Computed values

amorphous InGaZnO4, In atom (neighbours O at 2.09, 2.11, 2.14, 2.17 and 2.21 Å; nearest metal Zn at 3.12 Å; 5.17 Å from the defect) at an O vacancy (charge +1; the missing O was bonded to 1 In, 1 Ga and 1 Zn; nearest metals In at 1.9 Å, Zn at 2.1 Å, Ga at 2.3 Å, In at 3.0 Å and In at 3.4 Å) | LAK on r2SCAN geometries (remark: not checked against measurements; a learned potential made the glass; it may ionize in a larger cell; the isotropic part lacks core polarization; this form is never the stable one in HSE06) | isotropic ¹¹⁵In HFCC 103 MHz | ¹¹⁵In hyperfine interaction along the principal axis of weakest coupling 101 MHz | principal value of A(¹¹⁵In) with the second-largest magnitude 101 MHz | principal value of A(¹¹⁵In) with the largest magnitude 106 MHz
amorphous mixed oxide of indium, gallium and zinc in the atomic proportions 1:1:2, In atom (neighbours O at 2.07, 2.12, 2.16, 2.26 and 2.40 Å; nearest metal Ga at 2.85 Å; 2.25 Å from the defect) at an O vacancy (charge +1; the missing O was bonded to 1 In and 2 Ga; nearest metals Ga at 1.8 Å, In at 2.3 Å, Ga at 3.0 Å, Zn at 3.1 Å and Ga at 3.4 Å) | LAK on r2SCAN geometries (remark: not checked against measurements; a learned potential made the glass; it may ionize in a larger cell; the isotropic part lacks core polarization; this form is never the stable one in HSE06) | isotropic ¹¹⁵In HFCC 978 MHz | ¹¹⁵In hyperfine interaction along the principal axis of weakest coupling 940 MHz | principal value of A(¹¹⁵In) with the second-largest magnitude 944 MHz | principal value of A(¹¹⁵In) with the largest magnitude 1050 MHz
amorphous In-Ga-Zn oxide (In:Ga:Zn = 5:1:6), In atom (neighbours O at 2.08, 2.12, 2.13, 2.15 and 2.17 Å; nearest metal Zn at 3.02 Å; 4.37 Å from the defect) at an O vacancy holding one H (charge 0; as H on metal; the missing O was bonded to 2 In and 2 Zn; nearest metals In at 1.8 Å, In at 2.0 Å, In at 2.5 Å, Zn at 2.5 Å and Zn at 2.8 Å) | r2SCAN (remark: not checked against measurements; a learned potential made the glass; it may ionize in a larger cell; this method's Ga and In couplings were 30 to 70% too small in two measured radicals; the isotropic part lacks core polarization; this form is never the stable one in HSE06) | isotropic ¹¹⁵In HFCC 56.6 MHz | ¹¹⁵In hyperfine interaction along the principal axis of weakest coupling 53.6 MHz | principal value of A(¹¹⁵In) with the second-largest magnitude 53.8 MHz | principal value of A(¹¹⁵In) with the largest magnitude 62.4 MHz
amorphous mixed oxide of indium, gallium and zinc in the atomic proportions 2:1:2, In atom (neighbours O at 2.06, 2.11, 2.12, 2.14 and 2.18 Å; nearest metal Zn at 3.00 Å; 4.64 Å from the defect) at an O vacancy (charge +1; the missing O was bonded to 3 In and 1 Zn; nearest metals In at 2.0 Å, Zn at 2.1 Å, In at 2.2 Å, In at 2.6 Å and Zn at 3.6 Å) | LAK on r2SCAN geometries (remark: not checked against measurements; a learned potential made the glass; the isotropic part lacks core polarization; this form is never the stable one in HSE06) | isotropic ¹¹⁵In HFCC 81.0 MHz | ¹¹⁵In hyperfine interaction along the principal axis of weakest coupling 76.1 MHz | principal value of A(¹¹⁵In) with the second-largest magnitude 76.4 MHz | principal value of A(¹¹⁵In) with the largest magnitude 90.6 MHz
amorphous mixed oxide of indium, gallium and zinc in the atomic proportions 10:1:1, In atom (neighbours O at 2.06, 2.08, 2.11, 2.11 and 2.25 Å; nearest metal In at 3.20 Å; 5.09 Å from the defect) at an O vacancy (charge +1; the missing O was bonded to 3 In and 1 Ga; nearest metals Ga at 1.9 Å, In at 2.3 Å, In at 2.5 Å, In at 2.8 Å and In at 3.5 Å) | r2SCAN (remark: not checked against measurements; a learned potential made the glass; this method's Ga and In couplings were 30 to 70% too small in two measured radicals; the isotropic part lacks core polarization; this form is never the stable one in HSE06) | isotropic ¹¹⁵In HFCC 130 MHz | ¹¹⁵In hyperfine interaction along the principal axis of weakest coupling 126 MHz | principal value of A(¹¹⁵In) with the second-largest magnitude 127 MHz | principal value of A(¹¹⁵In) with the largest magnitude 136 MHz
amorphous In-Ga oxide (In:Ga = 2:1), In atom (neighbours O at 2.08, 2.12, 2.17, 2.21 and 2.42 Å; nearest metal In at 3.18 Å; 2.01 Å from the defect) at an O vacancy (charge +1; the missing O was bonded to 2 In and 1 Ga; nearest metals Ga at 1.9 Å, In at 2.0 Å, In at 2.7 Å, In at 3.3 Å and In at 3.5 Å) | r2SCAN (remark: not checked against measurements; a learned potential made the glass; it may ionize in a larger cell; this method's Ga and In couplings were 30 to 70% too small in two measured radicals; the isotropic part lacks core polarization; this form is never the stable one in HSE06) | isotropic ¹¹⁵In HFCC 992 MHz | ¹¹⁵In hyperfine interaction along the principal axis of weakest coupling 951 MHz | principal value of A(¹¹⁵In) with the second-largest magnitude 954 MHz | principal value of A(¹¹⁵In) with the largest magnitude 1070 MHz
amorphous mixed oxide of indium, gallium and zinc in the atomic proportions 2:2:1, In atom (neighbours O at 2.11, 2.16, 2.16, 2.17, 2.28 and 2.39 Å; nearest metal Ga at 3.06 Å; 2.95 Å from the defect) at interstitial H (charge 0; as H on metal; nearest metals Zn at 1.7 Å, Ga at 1.9 Å, In at 2.9 Å, Ga at 3.1 Å and In at 3.1 Å) | r2SCAN (remark: a learned potential made the glass; the structure isn't a minimum in HSE06; this method's Ga and In couplings were 30 to 70% too small in two measured radicals; the isotropic part lacks core polarization; this form is never the stable one in HSE06) | isotropic ¹¹⁵In HFCC -39.2 MHz | ¹¹⁵In hyperfine interaction along the principal axis of weakest coupling -38.4 MHz | principal value of A(¹¹⁵In) with the second-largest magnitude -38.5 MHz | principal value of A(¹¹⁵In) with the largest magnitude -40.7 MHz
amorphous mixed oxide of indium, gallium and zinc in the atomic proportions 1:2:1, In atom (neighbours O at 2.08, 2.15, 2.19, 2.23, 2.30 and 2.32 Å; nearest metal Ga at 3.17 Å; 4.19 Å from the defect) at an O vacancy (charge +1; the missing O was bonded to 1 In and 2 Zn; nearest metals Zn at 1.8 Å, In at 1.8 Å, Zn at 1.9 Å, Ga at 3.5 Å and Ga at 3.7 Å) | LAK on r2SCAN geometries (remark: not checked against measurements; a learned potential made the glass; the isotropic part lacks core polarization; this form is never the stable one in HSE06) | isotropic ¹¹⁵In HFCC 125 MHz | ¹¹⁵In hyperfine interaction along the principal axis of weakest coupling 121 MHz | principal value of A(¹¹⁵In) with the second-largest magnitude 121 MHz | principal value of A(¹¹⁵In) with the largest magnitude 133 MHz
amorphous mixed oxide of indium, gallium and zinc in the atomic proportions 5:1:3, In atom (neighbours O at 2.03, 2.05, 2.14, 2.16 and 2.46 Å; nearest metal Zn at 2.90 Å; 4.42 Å from the defect) at an O vacancy (charge +1; the missing O was bonded to 2 In, 1 Ga and 1 Zn; nearest metals Ga at 1.8 Å, Zn at 2.0 Å, In at 2.5 Å, In at 3.0 Å and Ga at 3.5 Å) | HSE06 on r2SCAN geometries (remark: not checked against measurements; a learned potential made the glass; this method's Ga and In couplings were 30 to 70% too small in two measured radicals; the isotropic part lacks core polarization; this form is never the stable one in HSE06) | isotropic ¹¹⁵In HFCC -23.1 MHz | ¹¹⁵In hyperfine interaction along the principal axis of weakest coupling -22.7 MHz | principal value of A(¹¹⁵In) with the second-largest magnitude -23.2 MHz | principal value of A(¹¹⁵In) with the largest magnitude -23.5 MHz
amorphous mixed oxide of indium, gallium and zinc in the atomic proportions 1:1:4, In atom (neighbours O at 2.10, 2.11, 2.12, 2.12 and 2.18 Å; nearest metal Zn at 2.98 Å; 4.72 Å from the defect) at an O vacancy (charge +1; the missing O was bonded to 4 Zn; nearest metals Zn at 1.8 Å, Zn at 1.9 Å, Zn at 2.0 Å, Zn at 3.0 Å and Zn at 3.3 Å) | r2SCAN (remark: not checked against measurements; a learned potential made the glass; it may ionize in a larger cell; this method's Ga and In couplings were 30 to 70% too small in two measured radicals; the isotropic part lacks core polarization; this form is never the stable one in HSE06) | isotropic ¹¹⁵In HFCC 173 MHz | ¹¹⁵In hyperfine interaction along the principal axis of weakest coupling 172 MHz | principal value of A(¹¹⁵In) with the second-largest magnitude 173 MHz | principal value of A(¹¹⁵In) with the largest magnitude 176 MHz
amorphous In-Ga-Zn oxide (In:Ga:Zn = 2:1:1), In atom (neighbours O at 2.13, 2.14, 2.15, 2.18, 2.25 and 2.33 Å; nearest metal In at 3.22 Å; 5.32 Å from the defect) at an O vacancy (charge +1; the missing O was bonded to 1 Ga and 2 Zn; nearest metals Ga at 1.8 Å, Zn at 2.0 Å, Zn at 2.8 Å, Zn at 3.0 Å and Zn at 3.3 Å) | r2SCAN (remark: not checked against measurements; a learned potential made the glass; this method's Ga and In couplings were 30 to 70% too small in two measured radicals; the isotropic part lacks core polarization; this form is never the stable one in HSE06) | isotropic ¹¹⁵In HFCC 79.6 MHz | ¹¹⁵In hyperfine interaction along the principal axis of weakest coupling 75.0 MHz | principal value of A(¹¹⁵In) with the second-largest magnitude 75.7 MHz | principal value of A(¹¹⁵In) with the largest magnitude 88.0 MHz
amorphous oxide of In and Ga in the atomic ratio 1:2, In atom (neighbours O at 2.07, 2.09, 2.11, 2.18 and 2.25 Å; nearest metal Ga at 3.08 Å; 4.05 Å from the defect) at an O vacancy (charge +1; the missing O was bonded to 1 In and 3 Ga; nearest metals In at 2.0 Å, Ga at 2.1 Å, Ga at 2.2 Å, Ga at 2.4 Å and Ga at 3.1 Å) | LAK on r2SCAN geometries (remark: not checked against measurements; a learned potential made the glass; the isotropic part lacks core polarization; this form is never the stable one in HSE06) | isotropic ¹¹⁵In HFCC 59.9 MHz | ¹¹⁵In hyperfine interaction along the principal axis of weakest coupling 59.2 MHz | principal value of A(¹¹⁵In) with the second-largest magnitude 59.4 MHz | principal value of A(¹¹⁵In) with the largest magnitude 61.1 MHz
amorphous In-Ga-Zn oxide (In:Ga:Zn = 1:4:1), In atom (neighbours O at 2.08, 2.14, 2.16 and 2.39 Å; nearest metal Zn at 3.24 Å; 2.04 Å from the defect) with the most spin in its sphere at an O vacancy (charge +1; the missing O was bonded to 1 In, 1 Ga and 1 Zn; nearest metals In at 2.0 Å, Ga at 2.1 Å, Zn at 2.2 Å, Ga at 3.3 Å and Ga at 3.7 Å) | r2SCAN (remark: not checked against measurements; a learned potential made the glass; this method's Ga and In couplings were 30 to 70% too small in two measured radicals; the isotropic part lacks core polarization; this form is never the stable one in HSE06) | isotropic ¹¹⁵In HFCC 4262 MHz | ¹¹⁵In hyperfine interaction along the principal axis of weakest coupling 4181 MHz | principal value of A(¹¹⁵In) with the second-largest magnitude 4186 MHz | principal value of A(¹¹⁵In) with the largest magnitude 4418 MHz
amorphous oxide of In and Zn in the atomic ratio 1:3, In atom (neighbours O at 2.12, 2.16, 2.21 and 2.24 Å; nearest metal Zn at 3.02 Å; 1.76 Å from the defect) with the most spin in its sphere at an O vacancy (charge +1; the missing O was bonded to 2 In and 2 Zn; nearest metals In at 1.8 Å, Zn at 2.3 Å, In at 2.6 Å, Zn at 3.2 Å and Zn at 3.3 Å) | LAK on r2SCAN geometries (remark: not checked against measurements; a learned potential made the glass; it may ionize in a larger cell; the isotropic part lacks core polarization; this form is never the stable one in HSE06) | isotropic ¹¹⁵In HFCC 4260 MHz | ¹¹⁵In hyperfine interaction along the principal axis of weakest coupling 4163 MHz | principal value of A(¹¹⁵In) with the second-largest magnitude 4170 MHz | principal value of A(¹¹⁵In) with the largest magnitude 4447 MHz
amorphous In-Ga-Zn oxide (In:Ga:Zn = 1:3:6), In atom (neighbours O at 2.04, 2.06, 2.07 and 2.10 Å; H at 2.30 Å; nearest metal Zn at 3.21 Å; 2.3 Å from the defect) at interstitial H (charge 0; as H on metal; nearest metals Zn at 1.7 Å, In at 2.3 Å, Zn at 2.5 Å, Ga at 2.6 Å and Ga at 3.2 Å) | LAK on r2SCAN geometries (remark: a learned potential made the glass; the structure isn't a minimum in HSE06; the isotropic part lacks core polarization; this form is never the stable one in HSE06) | isotropic ¹¹⁵In HFCC -179 MHz | ¹¹⁵In hyperfine interaction along the principal axis of weakest coupling -174 MHz | principal value of A(¹¹⁵In) with the second-largest magnitude -177 MHz | principal value of A(¹¹⁵In) with the largest magnitude -186 MHz
amorphous oxide of In and Ga in the atomic ratio 1:1, In atom (neighbours O at 2.08, 2.08, 2.09, 2.10 and 2.26 Å; nearest metal Ga at 3.29 Å; 6.06 Å from the defect) at an O vacancy holding one H (charge 0; as H on metal; the missing O was bonded to 2 In and 1 Ga; nearest metals Ga at 1.8 Å, In at 2.3 Å, In at 2.6 Å, In at 3.7 Å and In at 3.7 Å) | LAK on r2SCAN geometries (remark: not checked against measurements; a learned potential made the glass; it may ionize in a larger cell; the isotropic part lacks core polarization; this form is never the stable one in HSE06) | isotropic ¹¹⁵In HFCC 89.0 MHz | ¹¹⁵In hyperfine interaction along the principal axis of weakest coupling 87.0 MHz | principal value of A(¹¹⁵In) with the second-largest magnitude 87.0 MHz | principal value of A(¹¹⁵In) with the largest magnitude 92.0 MHz
amorphous mixed oxide of indium, gallium and zinc in the atomic proportions 3:2:1, In atom (neighbours O at 2.10, 2.11, 2.16, 2.17 and 2.21 Å; nearest metal Zn at 3.37 Å; 5.11 Å from the defect) at an O vacancy (charge +1; the missing O was bonded to 3 In; nearest metals In at 2.1 Å, In at 2.2 Å, In at 2.3 Å, Ga at 3.0 Å and Ga at 3.4 Å) | LAK on r2SCAN geometries (remark: not checked against measurements; a learned potential made the glass; it may ionize in a larger cell; the isotropic part lacks core polarization; this form is never the stable one in HSE06) | isotropic ¹¹⁵In HFCC 88.0 MHz | ¹¹⁵In hyperfine interaction along the principal axis of weakest coupling 86.0 MHz | principal value of A(¹¹⁵In) with the second-largest magnitude 86.0 MHz | principal value of A(¹¹⁵In) with the largest magnitude 92.0 MHz
amorphous In-Ga-Zn oxide (In:Ga:Zn = 4:1:1), In atom (neighbours O at 2.03, 2.08, 2.08 and 2.08 Å; nearest metal Zn at 3.02 Å; 2.51 Å from the defect) at an O vacancy holding one H (charge 0; as H on metal; the missing O was bonded to 3 In and 1 Ga; nearest metals In at 1.8 Å, In at 1.9 Å, In at 2.5 Å, In at 3.3 Å and In at 3.4 Å) | r2SCAN (remark: not checked against measurements; a learned potential made the glass; it may ionize in a larger cell; this method's Ga and In couplings were 30 to 70% too small in two measured radicals; the isotropic part lacks core polarization; this form is never the stable one in HSE06) | isotropic ¹¹⁵In HFCC 55.4 MHz | ¹¹⁵In hyperfine interaction along the principal axis of weakest coupling 53.7 MHz | principal value of A(¹¹⁵In) with the second-largest magnitude 54.9 MHz | principal value of A(¹¹⁵In) with the largest magnitude 57.6 MHz
amorphous oxide of In and Zn in the atomic ratio 1:1, In atom (neighbours O at 2.10, 2.11, 2.13, 2.32 and 2.53 Å; nearest metal Zn at 3.10 Å; 2.11 Å from the defect) at an O vacancy (charge +1; the missing O was bonded to 1 In and 2 Zn; nearest metals Zn at 1.7 Å, Zn at 1.9 Å, In at 2.1 Å, Zn at 3.4 Å and Zn at 3.5 Å) | LAK on r2SCAN geometries (remark: not checked against measurements; a learned potential made the glass; the isotropic part lacks core polarization; this form is never the stable one in HSE06) | isotropic ¹¹⁵In HFCC 227 MHz | ¹¹⁵In hyperfine interaction along the principal axis of weakest coupling 199 MHz | principal value of A(¹¹⁵In) with the second-largest magnitude 200 MHz | principal value of A(¹¹⁵In) with the largest magnitude 283 MHz
amorphous In-Zn oxide (In:Zn = 1:5), In atom (neighbours O at 2.09, 2.10, 2.14, 2.20 and 2.57 Å; nearest metal Zn at 2.95 Å; 2.24 Å from the defect) at an O vacancy (charge +1; the missing O was bonded to 3 In; nearest metals In at 2.0 Å, In at 2.0 Å, In at 2.2 Å, Zn at 3.2 Å and Zn at 3.2 Å) | r2SCAN (remark: not checked against measurements; a learned potential made the glass; it may ionize in a larger cell; this method's Ga and In couplings were 30 to 70% too small in two measured radicals; the isotropic part lacks core polarization; this form is never the stable one in HSE06) | isotropic ¹¹⁵In HFCC 421 MHz | ¹¹⁵In hyperfine interaction along the principal axis of weakest coupling 391 MHz | principal value of A(¹¹⁵In) with the second-largest magnitude 397 MHz | principal value of A(¹¹⁵In) with the largest magnitude 476 MHz
amorphous oxide of In and Zn in the atomic ratio 1:2, In atom (neighbours O at 2.12, 2.14, 2.18, 2.23, 2.31 and 2.32 Å; nearest metal Zn at 3.00 Å; 4.84 Å from the defect) at an O vacancy (charge +1; the missing O was bonded to 2 In and 2 Zn; nearest metals In at 2.0 Å, Zn at 2.3 Å, Zn at 2.5 Å, In at 2.7 Å and Zn at 3.2 Å) | HSE06 on r2SCAN geometries (remark: not checked against measurements; a learned potential made the glass; it may ionize in a larger cell; this method's Ga and In couplings were 30 to 70% too small in two measured radicals; the isotropic part lacks core polarization; this form is never the stable one in HSE06) | isotropic ¹¹⁵In HFCC 69.9 MHz | ¹¹⁵In hyperfine interaction along the principal axis of weakest coupling 68.7 MHz | principal value of A(¹¹⁵In) with the second-largest magnitude 68.9 MHz | principal value of A(¹¹⁵In) with the largest magnitude 72.1 MHz
amorphous oxide of In and Zn in the atomic ratio 5:1, In atom (neighbours O at 2.03, 2.11, 2.13 and 2.18 Å; nearest metal In at 3.23 Å; 2.34 Å from the defect) at an O vacancy (charge +1; the missing O was bonded to 3 In; nearest metals In at 2.0 Å, In at 2.0 Å, In at 2.3 Å, Zn at 3.4 Å and Zn at 3.5 Å) | HSE06 on r2SCAN geometries (remark: not checked against measurements; a learned potential made the glass; it may ionize in a larger cell; this method's Ga and In couplings were 30 to 70% too small in two measured radicals; the isotropic part lacks core polarization; this form is never the stable one in HSE06) | isotropic ¹¹⁵In HFCC 461 MHz | ¹¹⁵In hyperfine interaction along the principal axis of weakest coupling 451 MHz | principal value of A(¹¹⁵In) with the second-largest magnitude 452 MHz | principal value of A(¹¹⁵In) with the largest magnitude 480 MHz
amorphous In-Zn oxide (In:Zn = 2:1), In atom (neighbours O at 2.08, 2.10, 2.13, 2.18 and 2.23 Å; nearest metal In at 3.12 Å; 4.67 Å from the defect) at an O vacancy (charge +1; the missing O was bonded to 3 In; nearest metals In at 1.5 Å, In at 1.9 Å, In at 3.4 Å, Zn at 3.5 Å and In at 3.5 Å) | HSE06 on r2SCAN geometries (remark: not checked against measurements; a learned potential made the glass; it may ionize in a larger cell; this method's Ga and In couplings were 30 to 70% too small in two measured radicals; the isotropic part lacks core polarization; this form is never the stable one in HSE06) | isotropic ¹¹⁵In HFCC 105 MHz | ¹¹⁵In hyperfine interaction along the principal axis of weakest coupling 103 MHz | principal value of A(¹¹⁵In) with the second-largest magnitude 103 MHz | principal value of A(¹¹⁵In) with the largest magnitude 110 MHz
amorphous mixed oxide of indium, gallium and zinc in the atomic proportions 3:1:1, In atom (neighbours O at 2.07, 2.07, 2.08, 2.24 and 2.37 Å; nearest metal Zn at 3.10 Å; 3.65 Å from the defect) at an O vacancy (charge +1; the missing O was bonded to 2 In and 1 Zn; nearest metals In at 1.5 Å, In at 2.5 Å, Zn at 2.7 Å, Ga at 3.2 Å and In at 3.5 Å) | LAK on r2SCAN geometries (remark: not checked against measurements; a learned potential made the glass; the isotropic part lacks core polarization; this form is never the stable one in HSE06) | isotropic ¹¹⁵In HFCC 72.8 MHz | ¹¹⁵In hyperfine interaction along the principal axis of weakest coupling 70.1 MHz | principal value of A(¹¹⁵In) with the second-largest magnitude 70.5 MHz | principal value of A(¹¹⁵In) with the largest magnitude 77.7 MHz
a-In2O3, In atom (neighbours O at 2.04, 2.09 and 2.19 Å; nearest metal In at 3.19 Å; 2.46 Å from the defect) with the most spin in its sphere at an O vacancy holding one H (charge 0; as H on metal; the missing O was bonded to 3 In; nearest metals In at 2.1 Å, In at 2.5 Å, In at 2.5 Å, In at 3.3 Å and In at 3.6 Å) | LAK on r2SCAN geometries (remark: not checked against measurements; a learned potential made the glass; it may ionize in a larger cell; the isotropic part lacks core polarization; this form is never the stable one in HSE06) | isotropic ¹¹⁵In HFCC 5388 MHz | ¹¹⁵In hyperfine interaction along the principal axis of weakest coupling 5280 MHz | principal value of A(¹¹⁵In) with the second-largest magnitude 5286 MHz | principal value of A(¹¹⁵In) with the largest magnitude 5599 MHz
amorphous oxide of In and Ga in the atomic ratio 3:1, In atom (neighbours O at 2.10, 2.13, 2.14, 2.27, 2.28 and 2.29 Å; nearest metal In at 3.12 Å; 4.3 Å from the defect) at an O vacancy (charge +1; the missing O was bonded to 1 In and 2 Ga; nearest metals Ga at 1.7 Å, Ga at 2.2 Å, In at 2.2 Å, In at 3.2 Å and Ga at 3.2 Å) | LAK on r2SCAN geometries (remark: not checked against measurements; a learned potential made the glass; the isotropic part lacks core polarization; this form is never the stable one in HSE06) | isotropic ¹¹⁵In HFCC 94.0 MHz | ¹¹⁵In hyperfine interaction along the principal axis of weakest coupling 89.0 MHz | principal value of A(¹¹⁵In) with the second-largest magnitude 90.0 MHz | principal value of A(¹¹⁵In) with the largest magnitude 102 MHz
amorphous mixed oxide of indium, gallium and zinc in the atomic proportions 1:3:2, In atom (neighbours O at 2.13, 2.16, 2.17 and 2.37 Å; nearest metal Ga at 3.19 Å; 2.07 Å from the defect) with the most spin in its sphere at an O vacancy (charge +1; the missing O was bonded to 1 In and 2 Ga; nearest metals In at 2.1 Å, Ga at 2.1 Å, Ga at 2.8 Å, Ga at 3.2 Å and Ga at 3.3 Å) | HSE06 on r2SCAN geometries (remark: not checked against measurements; a learned potential made the glass; it may ionize in a larger cell; this method's Ga and In couplings were 30 to 70% too small in two measured radicals; the isotropic part lacks core polarization; this form is never the stable one in HSE06) | isotropic ¹¹⁵In HFCC 5333 MHz | ¹¹⁵In hyperfine interaction along the principal axis of weakest coupling 5279 MHz | principal value of A(¹¹⁵In) with the second-largest magnitude 5284 MHz | principal value of A(¹¹⁵In) with the largest magnitude 5437 MHz
amorphous mixed oxide of indium, gallium and zinc in the atomic proportions 3:1:2, In atom (neighbours O at 2.14, 2.14, 2.18, 2.23, 2.34 and 2.35 Å; nearest metal In at 3.13 Å; 4.42 Å from the defect) at an O vacancy (charge +1; the missing O was bonded to 3 In; nearest metals In at 2.0 Å, In at 2.0 Å, In at 2.2 Å, Ga at 3.5 Å and Zn at 3.7 Å) | r2SCAN (remark: not checked against measurements; a learned potential made the glass; this method's Ga and In couplings were 30 to 70% too small in two measured radicals; the isotropic part lacks core polarization; this form is never the stable one in HSE06) | isotropic ¹¹⁵In HFCC 132 MHz | ¹¹⁵In hyperfine interaction along the principal axis of weakest coupling 129 MHz | principal value of A(¹¹⁵In) with the second-largest magnitude 129 MHz | principal value of A(¹¹⁵In) with the largest magnitude 138 MHz